Computed values

| crystal | symmetry | system | functional | remark | result |
|---|---|---|---|---|---|
| Sb4Ta2O11 | P-1, triclinic | biaxially strained by -1.5% in the (001) plane | PBEsol | - | conduction-band effective mass 0.96 m_e |
| CaCdPH | R-3m | - | PBEsol | - | bulk modulus 56 GPa |
| YSn3 | Pm-3m, cubic | in the unit cell of USn3 | LDA | - | computed energy band gap 0.0 eV |
| La3Cu | Imm2 | - | BEEF-vdW | doubtful: it includes the strain energy of another functional's geometry | relative total energy (Cmcm phase taken as zero) 48.35 meV/atom |
| Ru2CuAl | P2/m, monoclinic | - | LAK | - | density of states within about 0.2 eV of the Fermi energy 0.901 states/eV per atom |
| ZrPd2Sb | P6_3/mmc, hexagonal | in the unit cell of ZrNi2Sb | PET-OMat-S (machine-learned potential) | - | bulk modulus 298 GPa |
| SrNiSeO6 | P312 | on the lattice of SrNiTeO6 | DD-RSH-CAM | - | computed energy band gap 3.7 eV |
| Pd3S | Cmcm, orthorhombic | biaxially strained by -1% in the (010) plane | PBEsol | - | mean atomic volume 15 Å^3/atom |
| SrInB2O6 | R-3 | - | PBEsol+D3(BJ) | - | computed energy band gap 0.0 eV |
| Mg2Hg2Zn3CuS8 | Pm | - | optPBE-vdW | - | density of states within about 0.4 eV of the Fermi energy 0.308 states/eV per atom |
| SrNiPdSi | P-3m1 | - | WC | - | ΔEf -0.6 eV per atom |
| ZrCuSi | P6_3/mmc, hexagonal | - | SevenNet-0 (machine-learned potential) | - | mean atomic volume 16 Å^3/atom |